Computed values

n = 2 Ruddlesden–Popper Sr3Ti2O7, ε_biax = +1.6% in the (001) plane, all other strains zero; HSE06 hybrid DFT; calculated VBM–CBM gap 3.3 eV [observed: unstrained Sr3Ti2O7 (layered perovskite, I4/mmm): band gap = 3.2 eV]
Cd2Hg2ZnS5 [I-4m2], -0.5% biaxial strain parallel to (001); PET-OMat-S (machine-learned potential) (remark: without LO-TO splitting); ω_max(Γ) 279 cm-1